Computed values

| formula | case | method | remark | result |
|---|---|---|---|---|
| LaAlO3 glass | reaction La-O + H2 → La-H + H-O of one molecule with one La-O bond, lowest-lying among such bonds considered | r2SCAN on r2SCAN+rVV10 geometries | the same calculation in r2SCAN+rVV10 missed its lab check on reaction energies; a learned potential made the glass; the search is unsure in glasses with a metal; the attacked bond doesn't fully break | reaction energy relative to the gas-phase molecule and the pristine glass (negative = exothermic) -0.09 eV |
| dissociation of adsorbed ZrHI3 into ZrI3* and H* on Al-terminated ZrAl3(110) (D0₂₃ structure) | - | r2SCAN+rVV10//rev-vdW-DF2 | this method puts whole depositions too far uphill | reaction energy at infinite separation of the adsorbed species 0.50 eV |
| α-AlF3 (01-12) surface with one additional AlF3 unit on it | ligand transfer F* + Zn(acac)2 → acac* + ZnF(acac), which hands acac to the added Al atom (originally bonded to 5 F), 1.92 nm² surface cell | HSE06-D3(BJ)//r2SCAN+rVV10 | not checked against measurements; the product has a lower form | reaction energy from the most stable bound state found to the separated products 2.91 eV |
| As2Se3 glass | reaction As-As + HCl → As-Cl + H-As of one molecule with one As-As bond, d(As–As) = 2.52 Å for a single typical bond, attacked As: 2 Se, 1 As, leaving As: 2 Se, 1 As, at 93/106° to the bond | PBE0-D3(BJ) on r2SCAN+rVV10 geometries | the same calculation in r2SCAN+rVV10 missed its lab check on reaction energies; a learned potential made the glass | reaction energy relative to the gas-phase molecule and the pristine glass (negative = exothermic) 0.11 eV |
| otherwise clean InSb(110) | reaction Cl* + H* → HCl(g) (recombinative desorption) at two top atoms that face each other across a trough (In-Cl and Sb-H), 1.80 nm² cell | ωB97M-V//r2SCAN+rVV10 | not checked against measurements | E_rxn to fully separated products 0.80 eV; reaction energy to the adsorbed products, before desorption 0.39 eV; desorption energy of the gas-phase product 0.41 eV |
| α-cristobalite SiO2(101) slab with 4.9 single Si–OH groups per square nanometer of surface | reaction O-GaEt2* + OH → O-GaEt(CH2CH2)* + H2O (hydrogen abstraction by a radical; following O-H* + GaEt3 → O-GaEt2* + C2H6; the grafted Ga is bonded to one O and one OH of the surface), 1.63 nm² supercell | rev-vdW-DF2//r2SCAN+rVV10 | not checked against measurements | energy of the separated products relative to the separated reactants -1.11 eV; ΔE (separated reactants → adsorbed products, before desorption) -1.67 eV; E_des of the gas-phase product 0.56 eV |
| reaction CCCC* → 2 C2* on Sc/Si-terminated ScSi(010) (axes c < a < b) | - | rev-vdW-DF2 | not checked against measurements | reaction energy at infinite separation of the adsorbed species -0.38 eV |
| elementary reaction Ni(CH3N(CH2)CH2CH2N(CH3)CH3)Cl2* → NiCl2* + CH3N(CH2)CH2CH2N(CH3)CH3* on the Al termination of Ni2Al3(10-11) | - | rev-vdW-DF2 | this method puts whole depositions too far uphill | reaction energy at infinite separation of the adsorbed species -0.43 eV |